Task: estimate the LDA result for In4CdZnO8 in F-43m, No. 216 (remark: doubtful: it includes the strain energy of another functional's geometry).
Answer: mixing energy relative to CdIn2O4 and ZnIn2O4 in the Fd-3m structure 11.21 meV/atom